| compound | symmetry | case | method | remark | result |
|---|---|---|---|---|---|
| CuNa<sub>5</sub>O<sub>4</sub> | C2/m, #12 | - | PBEsol | - | lowest optical-branch frequency at the BZ center (negative for an imaginary mode) 119.9 cm⁻¹ |
| nickel dioxide | P6<sub>3</sub>mc, #186 | (0001) plane strained biaxially by -0.75% | rVV10 | doubtful: it relaxed to a cell whose proportions differ from the given one's by over 8% | lowest optical-branch frequency at the BZ center (negative for an imaginary mode) 35.73 cm⁻¹ |
| thallium hexafluoroarsenate | R-3, #148 | (11-20) plane strained biaxially by +1.5% | PBEsol | - | lowest optical-branch frequency at the BZ center (negative for an imaginary mode) 27.51 cm⁻¹; average ε<sub>∞</sub> 2.395; directionally averaged long-wavelength refractive index 1.548 |
| WPt | P4/nmm | - | HSEsol | - | lowest optical-branch frequency at the BZ center (negative for an imaginary mode) 51.37 cm⁻¹ |
| strontium bromide | Fm-3m, #225 | fixed BaBr<sub>2</sub> cell | LDA | - | lowest optical-branch frequency at the BZ center (negative for an imaginary mode) 79.85 cm⁻¹ |
| BiVNbTi | I4/mmm, #139 | (100) plane strained biaxially by +1% | r2SCAN | - | lowest optical-branch frequency at the BZ center (negative for an imaginary mode) 72.20 cm⁻¹ |
| Cd3Pt6CoNi2 | C2/m | - | PBEsol | - | lowest optical-branch frequency at the BZ center (negative for an imaginary mode) 49.13 cm⁻¹ |
| CrVNb<sub>4</sub>C<sub>2</sub>N<sub>4</sub> | Cm, #8 | (100) plane strained biaxially by -3% | PET-OMAD-S (machine-learned potential) | - | lowest optical-branch frequency at the BZ center (negative for an imaginary mode) 180.8 cm⁻¹ |